First-principles data

dielectric-dependent range-separated hybrid r2SCAN gives chromium atom replacing tungsten in a free-standing 2H-WSe2 monolayer (remark: such values missed their lab check) a transition level ε(−/0) measured from the VBM of 1.82 eV, a transition level ε(−/0) measured down from the CBM of 0.76 eV, a vacuum-referenced (0/-1) charge transition level of -3.95 eV, a transition level ε(2−/−) measured from the VBM of 2.76 eV, a transition level ε(2−/−) measured down from the CBM of -0.19 eV and a vacuum-referenced (-1/-2) charge transition level of -3.00 eV.
r²SCAN gives interstitial O in non-crystalline In-Ga oxide of metal ratio In:Ga = 3:1 (at a site where it rests at charge 0 as a peroxide ion, with O bonded to In at 2.23 Å, In at 2.24 Å, and O bonded to In at 2.07 Å, In at 2.17 Å) (remark: a learned potential made the glass; not checked against measurements, and a related check on crystals missed; one site in one model) a transition level ε(2−/0) measured from the VBM of 0.88 eV.
DD-RSH-CAM predicts that the point defect Sn_Se in gamma-indium monoselenide (R3m) (on the 3a site with 3 In neighbours at a mean 2.65 Å) (remark: a charge may not be stable) has a transition level ε(2−/−) measured from the VBM of 1.25 eV and a transition level ε(2−/−) measured down from the CBM of 0.19 eV.
r²SCAN gives the point defect As_Si in β-silicon nitride (P63/m) (net spin 0 μB at charge -1 and 1 μB at charge -2) (remark: it has rearranged away from the named sites; one charge is never the lowest (negative U); this method missed its lab check) a transition level ε(2−/−) measured from the VBM of 4.29 eV and a transition level ε(2−/−) measured down from the CBM of 0.70 eV.
DD-r2SCAN predicts that the point defect P_O in IGZO (P2/m) (with its cations ordered, on the O site with 2 Ga + 2 Zn neighbours at a mean 2.03 Å, net spin 1 μB at charge 0 and 0 μB at charge -1, in a metastable form at charge -1) (remark: one charge is never the lowest (negative U)) has a transition level ε(−/0) measured from the VBM of 3.12 eV and a transition level ε(−/0) measured down from the CBM of 0.96 eV.
dielectric-dependent range-separated hybrid r2SCAN predicts that copper atom replacing sulfur in a free-standing 2H-MoS2 monolayer (remark: such values missed their lab check) has a transition level ε(0/+) measured from the VBM of 1.04 eV, a transition level ε(0/+) measured down from the CBM of 1.71 eV, a vacuum-referenced (+1/0) charge transition level of -5.62 eV, a transition level ε(−/0) measured from the VBM of 2.02 eV, a transition level ε(−/0) measured down from the CBM of 0.73 eV and a vacuum-referenced (0/-1) charge transition level of -4.64 eV.
r2SCAN with HSE06 band edges predicts that the point defect S_O in rhombohedral yttrium oxyfluoride (R-3m) (remark: the host's gap may be too narrow; the carriers probably lie mostly on the host's atoms) has a transition level ε(0/2+) measured from the VBM of 1.86 eV and a transition level ε(0/2+) measured down from the CBM of 4.78 eV.
dielectric-dependent range-separated hybrid r2SCAN gives an adatom of Cu on free-standing monolayer 2H-MoSe2 (remark: the defect holds the carrier little better than the perfect sheet does; a charge is only barely stable; such values missed their lab check) a transition level ε(−/0) measured from the VBM of 2.41 eV, a transition level ε(−/0) measured down from the CBM of 0.03 eV and a vacuum-referenced (0/-1) charge transition level of -3.58 eV.
HSE06 gives interstitial N next to interstitial N in monoclinic HfO2 (P21/c) (in its lowest form at each charge) (remark: not checked against measurements) a transition level ε(0/2+) measured from the VBM of 1.93 eV, a pressure coefficient of the (+2/0) charge transition level with respect to the valence band edge of -13 meV/GPa and a shift per unit pressure of the (+2/0) trap depth measured from the conduction band edge, E_C − E_T of 13 meV/GPa.
G₀W₀@r2SCAN + r2SCAN relaxation energies gives the point defect Br_C in zinc-blende silicon carbide (remark: an unsure finite-size correction; not converged with the cell's size; not checked against measurements) a transition level ε(2+/3+) measured from the VBM of 1.43 eV.
r2SCAN with HSE06 band edges gives the point defect Ni_i in α-aluminium oxide (R-3c) (remark: a lower state may be missing; less sure for a partly filled d or f shell; the host's gap may be too narrow) a transition level ε(+/2+) measured from the VBM of 4.65 eV, a transition level ε(+/2+) measured down from the CBM of 3.46 eV, a transition level ε(0/+) measured from the VBM of 5.81 eV, a transition level ε(0/+) measured down from the CBM of 2.30 eV, a transition level ε(2−/0) measured from the VBM of 7.45 eV and a transition level ε(2−/0) measured down from the CBM of 0.66 eV.
HSEsol predicts that the point defect V_Zn in wurtzite zinc(II) oxide (in its lowest form at each charge) (remark: not checked against measurements) has a transition level ε(2−/−) measured from the VBM of 1.03 eV, a pressure coefficient of the (-1/-2) charge transition level with respect to the valence band edge of -2 meV/GPa and a shift per unit pressure of the (-1/-2) trap depth measured from the conduction band edge, E_C − E_T of 17 meV/GPa.
G₀W₀@r2SCAN + r2SCAN relaxation energies gives interstitial O in ScAl7N8 (Cm) (an ordered alloy) (remark: a lower state may be missing; the host's gap may be too narrow; not converged with the cell's size; not checked against measurements) a transition level ε(0/+) measured from the VBM of 0.89 eV and a transition level ε(2−/0) measured from the VBM of 3.47 eV.
HSE06 predicts that the point defect Mn_Sn in rutile stannic oxide (in its lowest form at each charge) (remark: not checked against measurements) has a transition level ε(−/0) measured from the VBM of 2.42 eV, a pressure coefficient of the (0/-1) charge transition level with respect to the valence band edge of 40 meV/GPa and a shift per unit pressure of the (0/-1) trap depth measured from the conduction band edge, E_C − E_T of 15 meV/GPa.
HSE06 gives amorphous Ga2O3 containing an O_i defect (at a site where it rests at charge 0 as a peroxide ion, with O bonded to Ga at 1.89 Å, Ga at 2.02 Å, and O bonded to Ga at 1.88 Å, Ga at 2.05 Å) (remark: a learned potential made the glass; not checked against measurements, and a related check on crystals missed; one site in one model) a transition level ε(2−/0) measured from the VBM of 1.72 eV.
r2SCAN+rVV10 predicts that Os adatom on free-standing monolayer 2H-MoTe2 (remark: the same atoms are lower as another defect; such values missed their lab check) has a transition level ε(0/+) measured from the VBM of -0.05 eV, a transition level ε(0/+) measured down from the CBM of 1.22 eV, a vacuum-referenced (+1/0) charge transition level of -5.12 eV, a transition level ε(−/0) measured from the VBM of 1.07 eV, a transition level ε(−/0) measured down from the CBM of 0.10 eV and a vacuum-referenced (0/-1) charge transition level of -4.00 eV.
HSE06 predicts that the point defect Os_Zr in baddeleyite (zirconium oxide) (in its lowest form at each charge) (remark: not checked against measurements) has a transition level ε(0/+) measured from the VBM of 2.77 eV, a pressure coefficient of the (+1/0) charge transition level with respect to the valence band edge of 0 meV/GPa and a shift per unit pressure of the (+1/0) trap depth measured from the conduction band edge, E_C − E_T of -4 meV/GPa.
r2SCAN with HSE06 band edges + a polaron self-interaction correction gives the point defect B_O in rutile (titania) (remark: an unsure finite-size correction; the host's gap is unsure) a transition level ε(4+/5+) measured from the VBM of 3.28 eV and a transition level ε(4+/5+) measured down from the CBM of 0.10 eV.
dielectric-dependent range-separated hybrid r2SCAN predicts that S_W in free-standing monolayer 2H-WS2 under 4% biaxial tensile strain (remark: a charge is only barely stable; such values missed their lab check) has a transition level ε(0/+) measured from the VBM of 0.06 eV, a transition level ε(0/+) measured down from the CBM of 1.85 eV and a vacuum-referenced (+1/0) charge transition level of -6.11 eV.
r²SCAN predicts that the N-for-O substitution in amorphous Ga-Zn oxide with 1 Ga to every 1 Zn (at an O site originally bonded to Ga at 1.83 Å, Ga at 1.84 Å, Zn at 1.98 Å) (remark: a learned potential made the glass; not checked against measurements, and a related check on crystals missed; one site in one model) has a transition level ε(−/+) measured from the VBM of 0.16 eV.
r2SCAN+rVV10 predicts that single Sb adatom on a freestanding 1T-SnSe2 monolayer (remark: such values missed their lab check) has a transition level ε(+/2+) measured from the VBM of -0.14 eV, a transition level ε(+/2+) measured down from the CBM of 1.25 eV and a vacuum-referenced (+2/+1) charge transition level of -6.48 eV.
r2SCAN+rVV10 gives N_Cl in free-standing monolayer β-ZrNCl (remark: such values missed their lab check) a transition level ε(2−/0) measured from the VBM of 1.54 eV, a transition level ε(2−/0) measured down from the CBM of 0.65 eV and a vacuum-referenced (0/-2) charge transition level of -5.40 eV.
r2SCAN+rVV10 gives single Se adatom on a freestanding 1T-HfSe2 monolayer (remark: such values missed their lab check) a transition level ε(0/2+) measured from the VBM of -0.49 eV, a transition level ε(0/2+) measured down from the CBM of 1.44 eV, a vacuum-referenced (+2/0) charge transition level of -6.38 eV, a transition level ε(2−/0) measured from the VBM of 1.18 eV, a transition level ε(2−/0) measured down from the CBM of -0.23 eV and a vacuum-referenced (0/-2) charge transition level of -4.72 eV.
DD-RSH-CAM gives the point defect Fe_In in zinc-blende indium(III) arsenide (remark: spin-orbit coupling matters here, and is left out; less sure for a partly filled d or f shell; this method missed its lab check) a transition level ε(−/0) measured from the VBM of 0.27 eV and a transition level ε(−/0) measured down from the CBM of 0.27 eV.
DD-r2SCAN gives the F_O-N_O complex in cubic yttrium(III) oxide (Ia-3) (in its lowest form at each charge) (remark: the pair may not be bound; not checked against measurements) a transition level ε(+/3+) measured from the VBM of 2.05 eV, a pressure coefficient of the (+3/+1) charge transition level with respect to the valence band edge of -11 meV/GPa and a shift per unit pressure of the (+3/+1) trap depth measured from the conduction band edge, E_C − E_T of 40 meV/GPa.
r²SCAN gives the H_i-O_i complex in hexagonal lanthanum(III) oxide (in its lowest form at each charge) (remark: the same atoms are lower as another defect; the pair may not be bound; one charge would lose its carrier to a band; not checked against measurements) a transition level ε(+/2+) measured from the VBM of -0.12 eV, a pressure coefficient of the (+2/+1) charge transition level with respect to the valence band edge of -14 meV/GPa and a shift per unit pressure of the (+2/+1) trap depth measured from the conduction band edge, E_C − E_T of 16 meV/GPa.
rev-vdW-DF2 predicts that CH on Te's site in free-standing monolayer GaTe (remark: such values missed their lab check) has a transition level ε(0/+) measured from the VBM of -0.25 eV, a transition level ε(0/+) measured down from the CBM of 1.70 eV, a vacuum-referenced (+1/0) charge transition level of -5.74 eV, a transition level ε(−/0) measured from the VBM of 0.40 eV, a transition level ε(−/0) measured down from the CBM of 1.06 eV and a vacuum-referenced (0/-1) charge transition level of -5.10 eV.
HSE06 gives the point defect Br_O in α-quartz silicon dioxide (P3221) (remark: the host's gap may be too narrow; this method missed its lab check) a transition level ε(−/+) measured from the VBM of 5.45 eV and a transition level ε(−/+) measured down from the CBM of 2.38 eV.
HSE06 gives the point defect Co_i in h-boron nitride (remark: a lower state may be missing; less sure for a partly filled d or f shell; a charge may not be stable; the host's gap may be too narrow; this method missed its lab check) a transition level ε(+/2+) measured from the VBM of 0.22 eV and a transition level ε(+/2+) measured down from the CBM of 5.29 eV.
G₀W₀@r2SCAN + r2SCAN relaxation energies gives the point defect Ge_Be in α-beryllia (remark: the host's gap may be too narrow; not converged with the cell's size; not checked against measurements) a transition level ε(−/0) measured from the VBM of 8.34 eV and a transition level ε(2−/−) measured from the VBM of 8.62 eV.
HSE06 gives interstitial F in HfZrO4 (Cmmm) (remark: a lower state may be missing; the guest may have taken a host atom's site; the host's gap may be too narrow; this method missed its lab check) a transition level ε(−/+) measured from the VBM of 2.00 eV and a transition level ε(−/+) measured down from the CBM of 3.32 eV.
r²SCAN predicts that strontium interstitial in amorphous SiO2 (mean over cells' lowest sites) (remark: not checked against measurements; a learned potential made the glass) has a transition level ε(0/2+) measured from the VBM of 4.10 eV.